compound	symmetry	system	experimental value	functional	remark	calculated band gap E_g [eV]
CuCo3Nb2	#166	-2% (10-10) biaxial strain	-	DFT-HSE06	-	0.00
C6H14N4O4S2	P-1	-	-	GW (G₀W₀@HSE06)	-	6.13
InPt3	#139	+2.4% uniaxial strain parallel to [110]	unstrained InPt3 (Cu3Au type, Pm-3m): band gap = 0 eV (a metal, no gap)	WC	-	0.00
AlZn7Ba2	#115	-	-	r2SCAN+D3(BJ)	-	0.00
carbon diselenide (CSe2)	#62	-	-	B1WC	-	3.38
AlB4N5	#82	-	-	DFT-HSE06	-	5.30
CO2	R-3c	-	-	DFT-HSE06	-	8.50
In2Ag7	#164	-	-	DFT-PBEsol	-	0.00
PtHf2Se6	#148	-	-	r2SCAN+D3(BJ)	-	0.96
Co3Sc4	#166	-	-	DFT-HSE06	-	0.00
PtLi4O4	#87	-	-	DFT-HSE06	doubtful: it relaxed to a cell whose proportions differ from the given one's by over 8%	0.75
cooperite (platinum(II) sulfide)	-	-1.5% (001) biaxial strain	unstrained PtS (P42/mmc): optical gap = 0.8 eV (300 K, direct)	HSE06@PBE	-	1.44
AlRhCo2	#123	-	-	DFT-HSE06	-	0.00
Pb3Cr3STe5	#8	-	-	DFT-HSE06	-	0.00
Rh5Al3	Cmmm	+0.5% biaxial strain in the (001) plane	-	DFT-r2SCAN	-	0.00
Zn3Hg2MgTe6	#156	-	-	DFT-HSE06	-	1.13